Simulation summary

With the study of a defect (r2SCAN, along one configuration coordinate), we obtain for Ca on the Y site in Na2Y14RhO14I14Br5 [No. 2] a room-temperature width of the acceptor's emission band of 0.30 eV and a defect's Huang-Rhys factor of 12.6.
Calculations on Si on the P site in ThPI [No. 166] with the study of a defect (r2SCAN+rVV10, along one configuration coordinate) yield a room-temperature width of the acceptor's emission band of 0.35 eV and a defect's Huang-Rhys factor of 46.6.
Calculations on Be on the Al site in AlTeI [No. 62] with r2SCAN+rVV10 yield a room-temperature width of the acceptor's emission band of 0.37 eV.
Calculations on Ni on the Cu site in CuBe2AlS4 [No. 31] with the study of a defect (r2SCAN, along one configuration coordinate) yield a room-temperature width of the acceptor's emission band of 0.31 eV and a defect's Huang-Rhys factor of 4.8.